DFT results

1. a-SiO$_{2}$ (4.1 OH/nm²), reaction O-H* + Ru(chd)(CO)3 → O-Ru(CO)3(chd·H)* (Ru(chd)(CO)3 = tricarbonyl(1,3-cyclohexadiene)ruthenium) at a full inhibitor layer of trimethoxy(propyl)silane (bound by Si(nPr)(OMe)3 + H* → SiC5H13O2* + CH4O; 2.8 per nm²), less one molecule per cell,, 1.45 nm² surface unit cell: r2SCAN+rVV10 (remark: one patch of a glass that a learned potential made; the slab has a lower form) reacting H-C distance at the transition state 1.11 Å, reacting Ru-O distance at the transition state 2.87 Å, reacting O-H distance at the transition state (shortest of 3) 1.03 Å, reacting O-H distance at the transition state (longest of 3) 2.46 Å, reacting Ru-C distance at the transition state 2.69 Å